Computed values

transition-state theory on r2SCAN+rVV10 predicts that the reaction Si-O + HCl → Si-Cl + H-O of one molecule with one Si-O bond in BSG (Si₃₀B₈O₇₂, B:Si = 4:15) (for one representative 1.62 Å Si–O bond, attacked Si coordinated by 4 O, leaving O by 2 Si, Si–O–Si angle 151°) (remark: not checked against measurements; the glass is a bond-switching model; rough, as the saddle's unstable mode wasn't resolved; no tunnelling or back reaction) has a log10 prefactor (s⁻¹, incl. ZPE term, 25 °C) of 10.8, an intrinsic rate constant at 400 °C with the molecule in place at the bond (log10 of the value in s⁻¹) of -3.9, a log10 of the reaction rate per bond in s⁻¹ at 400 °C, in equilibrium with the gas at 1 bar of -7.2, a log10 prefactor (s⁻¹, incl. ZPE term, 400 °C) of 10.9, an intrinsic rate constant at 900 °C with the molecule in place at the bond (log10 of the value in s⁻¹) of 2.4 and a log10 of the reaction rate per bond in s⁻¹ at 900 °C, in equilibrium with the gas at 1 bar of -2.0.